First-principles data

Q: What does CCSD(T)//ωB97X-D3(BJ) give for electron-impact cracking of MoSCl4 gas to MoSCl3⁺ + Cl + 2e⁻ (remark: not checked against measurements; some of this molecule's thresholds have a large triples correction)?
A: The thermochemical threshold energy at 0 K is 10.32 eV.

Q: What does B2GP-PLYP-D3(BJ)//ωB97X-D3(BJ) give for the gas-phase DEA reaction Sn(O)H + e⁻ → SnH + O⁻ (remark: not checked against measurements)?
A: The thermochemical threshold energy at 0 K is 2.04 eV.

Q: What does B2GP-PLYP-D3(BJ)//ωB97X-D3(BJ) give for the gas-phase DEA reaction ZrOCl + e⁻ → ZrCl + O⁻ (remark: not checked against measurements; a ground state's spin is unsure)?
A: The thermochemical threshold energy at 0 K is 6.70 eV.

Q: What does B2GP-PLYP-D3(BJ)//ωB97X-D3(BJ) give for the gas-phase dissociative electron attachment e⁻ + AlPhCl → AlPh⁻ + Cl (remark: not checked against measurements)?
A: The thermochemical threshold energy at 0 K is 3.40 eV.

Task: estimate the r2SCAN-D4//ωB97X-D3(BJ) result for the gas-phase dissociative ionization e⁻ + Re(OH)3 → Re(OH)2 + OH⁺ + 2 e⁻ (remark: not checked against measurements; includes a large, rough spin-orbit shift; a ground state's spin is unsure).
Answer: thermochemical threshold energy at 0 K 17.36 eV

Task: estimate the r2SCAN-D4//ωB97X-D3(BJ) result for the gas-phase dissociative ionization e⁻ + RuCpCl(CO) → RuCl(CO) + Cp⁺ + 2 e⁻ (remark: not checked against measurements; a ground state's spin is unsure).
Answer: thermochemical threshold energy at 0 K 12.22 eV

Task: estimate the ωB97M-V//ωB97X-D3(BJ) result for the gas-phase DEA reaction SiH3(NSi2H6) + e⁻ → SiH2(NSi2H6) + H⁻ (remark: not checked against measurements).
Answer: thermochemical threshold energy at 0 K 3.13 eV

Task: estimate the ωB97M-V//ωB97X-D3(BJ) result for electron-impact cracking of SOF2 gas to SF2⁺ + O + 2e⁻ (remark: not checked against measurements).
Answer: thermochemical threshold energy at 0 K 15.48 eV

Task: estimate the ωB97M-V//ωB97X-D3(BJ) result for dissociative ionization of gaseous ZrCl(OH)2 by electron impact to give ZrCl(OH) + OH⁺ + 2 e⁻ (remark: not checked against measurements; a ground state's spin is unsure).
Answer: thermochemical threshold energy at 0 K 18.69 eV

Task: estimate the PBE0-D3(BJ)//ωB97X-D3(BJ) result for the gas-phase dissociative electron attachment e⁻ + TiCl3(NHtBu) → TiCl2(NHtBu)⁻ + Cl (remark: not checked against measurements).
Answer: thermochemical threshold energy at 0 K 2.83 eV

Task: estimate the CCSD(T)//ωB97X-D3(BJ) result for the gas-phase dissociative ionization e⁻ + NBr3 → NBr2⁺ + Br + 2 e⁻ (remark: not checked against measurements).
Answer: thermochemical threshold energy at 0 K 10.70 eV

Task: estimate the ωB97M-V//ωB97X-D3(BJ) result for electron-impact cracking of HfF(OH)2 gas to Hf(OH)2⁺ + F + 2e⁻ (remark: not checked against measurements).
Answer: thermochemical threshold energy at 0 K 13.23 eV

Q: What does r2SCAN-D4//ωB97X-D3(BJ) give for the gas-phase dissociative electron attachment e⁻ + SiF3O → SiF3⁻ + O (remark: not checked against measurements)?
A: The thermochemical threshold energy at 0 K is 2.77 eV.

Q: What does r2SCAN-D4//ωB97X-D3(BJ) give for the gas-phase ion-pair formation e⁻ + Mg(SMe)2 → Mg(SMe)⁺ + SMe⁻ + e⁻ (remark: not checked against measurements)?
A: The thermochemical threshold energy at 0 K is 8.46 eV.

Task: estimate the PBE0-D3(BJ)//ωB97X-D3(BJ) result for the gas-phase dissociative ionization e⁻ + GaMe(OAc) → Ga(OAc) + CH3⁺ + 2 e⁻ (remark: not checked against measurements).
Answer: thermochemical threshold energy at 0 K 11.09 eV

Q: What does CCSD(T)//ωB97X-D3(BJ) give for the gas-phase dissociative ionization e⁻ + CH3CCl3 → CCl3CH2⁺ (rearranged) + H + 2 e⁻ (parent molecule: 1,1,1-trichloroethane)?
A: The thermochemical threshold energy at 0 K is 12.05 eV.

Task: estimate the B2GP-PLYP-D3(BJ)//ωB97X-D3(BJ) result for the gas-phase dissociative ionization e⁻ + PtF → Pt + F⁺ + 2 e⁻ (remark: not checked against measurements; a ground state's spin is unsure).
Answer: thermochemical threshold energy at 0 K 20.79 eV

Q: What does PBE0-D3(BJ)//ωB97X-D3(BJ) give for the gas-phase dissociative ionization e⁻ + ReO2Me → ReO2 + CH3⁺ + 2 e⁻ (remark: not checked against measurements)?
A: The thermochemical threshold energy at 0 K is 13.32 eV.

Q: What does ωB97M-V//ωB97X-D3(BJ) give for the gas-phase electron-impact dissociative ionization CH3CHF + e⁻ → F⁺ + CH3CH + 2e⁻ (parent molecule: 1-fluoroethyl radical) (remark: not checked against measurements; a ground state's spin is unsure)?
A: The thermochemical threshold energy at 0 K is 22.67 eV.

Task: estimate the r2SCAN-D4//ωB97X-D3(BJ) result for the electron-induced heterolytic dissociation Si2H5Cl → SiH2Cl⁻ + SiH3⁺ in the gas phase (parent molecule: chlorodisilane) (remark: not checked against measurements).
Answer: thermochemical threshold energy at 0 K 9.65 eV

Q: What does CCSD(T)//ωB97X-D3(BJ) give for the gas-phase ion-pair formation e⁻ + AuMe(PH3) → AuMe⁻ + PH3⁺ + e⁻ (remark: not checked against measurements)?
A: The thermochemical threshold energy at 0 K is 10.62 eV.

Task: estimate the PBE0-D3(BJ)//ωB97X-D3(BJ) result for the gas-phase DEA reaction FeI(CO) + e⁻ → Fe(CO) + I⁻ (remark: not checked against measurements; a ground state's spin is unsure).
Answer: thermochemical threshold energy at 0 K 0.72 eV

Q: What does PBE0-D3(BJ)//ωB97X-D3(BJ) give for the gas-phase dissociative electron attachment e⁻ + GaMe2(NH3) → GaMe2⁻ + NH3 (remark: not checked against measurements)?
A: The thermochemical threshold energy at 0 K is -0.33 eV.

Q: What does B2GP-PLYP-D3(BJ)//ωB97X-D3(BJ) give for the gas-phase dissociative electron attachment e⁻ + HfF4(py) → HfF3(py)⁻ (rearranged) + F (py: pyridine) (remark: not checked against measurements)?
A: The thermochemical threshold energy at 0 K is 5.08 eV.

Q: What does PBE0-D3(BJ)//ωB97X-D3(BJ) give for the gas-phase dissociative ionization e⁻ + MnMe(CO)4 → MnMe(CO)3 + CO⁺ + 2 e⁻ (remark: not checked against measurements; a ground state's spin is unsure)?
A: The thermochemical threshold energy at 0 K is 15.46 eV.

Q: What does CCSD(T)//ωB97X-D3(BJ) give for the gas-phase ion-pair dissociation e⁻ + ReOCl → ReO⁺ + Cl⁻ + e⁻ (remark: not checked against measurements; some of this molecule's thresholds have a large triples correction; a ground state's spin is unsure)?
A: The thermochemical threshold energy at 0 K is 9.60 eV.

Task: estimate the ωB97M-V//ωB97X-D3(BJ) result for the gas-phase dissociative electron attachment e⁻ + InHFCl → InHF⁻ + Cl (remark: not checked against measurements).
Answer: thermochemical threshold energy at 0 K 1.94 eV

Q: What does PBE0-D3(BJ)//ωB97X-D3(BJ) give for the gas-phase dissociative electron attachment e⁻ + NbO(NH2) → Nb(NH2)⁻ + O (remark: not checked against measurements)?
A: The thermochemical threshold energy at 0 K is 6.65 eV.

Task: estimate the CCSD(T)//ωB97X-D3(BJ) result for the gas-phase dissociative electron attachment e⁻ + EtC≡CEt → CH3CH2CCCH2CH2 + H⁻ (parent molecule: 3-hexyne) (remark: not checked against measurements).
Answer: thermochemical threshold energy at 0 K 3.60 eV

Q: What does B2GP-PLYP-D3(BJ)//ωB97X-D3(BJ) give for the gas-phase dissociative ionization e⁻ + SiMe3(StBu) → SiMe2(StBu)⁺ + CH3 + 2 e⁻ (remark: not checked against measurements)?
A: The thermochemical threshold energy at 0 K is 9.51 eV.

Task: estimate the B2GP-PLYP-D3(BJ)//ωB97X-D3(BJ) result for the gas-phase dissociative electron attachment e⁻ + Ti(C5Me5)(OMe)2 → Ti(C5Me5)(OMe) + OCH3⁻ (remark: not checked against measurements).
Answer: thermochemical threshold energy at 0 K 3.08 eV

Q: What does ωB97M-V//ωB97X-D3(BJ) give for the gas-phase ion-pair dissociation e⁻ + CoO(OH)2 → Co(OH)2⁺ + O⁻ + e⁻ (remark: not checked against measurements; unsure, as CCSD(T) disagrees)?
A: The thermochemical threshold energy at 0 K is 9.95 eV.